Calculated properties

Q: What does DFT (r2SCAN) give for PbAgSc [F-43m] (remark: without LO-TO splitting)?
A: The top zone-centre optical mode is 184 cm⁻¹.

Task: estimate the DFT (PBEsol) result for Cd3HgS3Te [P3m1] (remark: without LO-TO splitting).
Answer: top zone-centre optical mode 284 cm⁻¹

Q: What does r2SCAN+rVV10 give for Ge2Te3 [R-3m]?
A: The atomic volume is 27.3 A^3/atom.

Task: estimate the DFT (r2SCAN) result for Al2SbBi [P-4m2].
Answer: K_0 50 GPa

Q: What does optB86b-vdW give for Zr3C2 [C2/m] (remark: doubtful: it includes the strain energy of another functional's geometry)?
A: The ΔH_f is -0.86 eV atom⁻¹.

Task: estimate the r2SCAN+rVV10 result for CuTi4 [I4/m].
Answer: atomic volume 15.8 A^3/atom

Q: What does MS-PBEl give for NbMo3S2Se6 [P3m1]?
A: The average DOS within approximately ±0.4 eV of the Fermi level is 0.213 states/eV per atom.

Q: What does DFT (r2SCAN) give for Ga2Mn2Y [I4/mmm] (remark: not the ground state)?
A: The average DOS within approximately ±0.2 eV of the Fermi level is 0.596 states/eV per atom, the spin polarization near the Fermi level is -6.15 % and the largest single-site spin moment (m_max) is 3.871 Bohr magnetons.